Simulation summary

r2SCAN meta-GGA run on YZnF5 [C2/c] finished: bulk modulus divided by modulus of rigidity = 2.78, longitudinal wave speed cL = 5.95 km/s, transverse acoustic velocity = 2.93 km/s, average elastic wave velocity vm = 3.29 km/s, Debye temperature TD = 402 K, κL,min = 1.1 W/mK
r²SCAN+rVV10 run on C5H8NO8PSr2 [No. 2] finished: bulk modulus divided by modulus of rigidity = 1.61, longitudinal wave speed cL = 4.56 km/s, transverse acoustic velocity = 2.66 km/s, average elastic wave velocity vm = 2.95 km/s, Debye temperature TD = 399 K, κL,min = 1.1 W/mK